{"formula": "low-density amorphous InGaZnO4 (5.53 g/cm³)", "case": "O atom (bonded to 3 In at 2.09 to 2.16 Å), undefected host, quenched structure no. 3", "xc": "HSE06 on r2SCAN geometries", "remark": "such values missed their lab check; a learned potential made the glass", "C_Q(¹⁷O) [MHz]": 3.30}